DFT results

Calculations on cubic TiW(100) [bcc (100)] grown on orthorhombic ScAlN2(010) [wurtzite (10-10)] with r2SCAN+rVV10 (remark: this method failed a lab check: work of separation) yield a work of separation of 2.65 J/m².
Calculations on the Zr3Sr–amorphous Al2O3 interface with r²SCAN (remark: a learned potential made the glass; this method failed a lab check: effective work function on HfO₂) yield an effective work function of 3.292 eV.
Calculations on the tetragonal MgF2(100)/cubic GaAs(100) interface with r2SCAN+rVV10 with HSE06 band edges yield a valence offset (film less substrate) of -7.11 eV and a conduction offset (film less substrate) of 1.21 eV.
Calculations on the hexagonal CdSe(11-20)/cubic NdN(100) interface with r2SCAN+rVV10 with HSE06 band edges (remark: 4f levels left out) yield a valence offset (film less substrate) of -0.56 eV and a conduction offset (film less substrate) of 0.40 eV.